1. fcc Cu(111) / Rh2Si-terminated MnP-type RhSi(101) junction, sequence from the lowest layer up, 20:4 near-coincidence of surface cells, strains within 1.8%, 10° rotation between one crystal's close-packed rows and the next's: PBEsol (remark: the same calculation in r2SCAN missed its lab check; an idealized interface) interfacial work of adhesion, RhSi overlayer on Cu 2.89 J m⁻²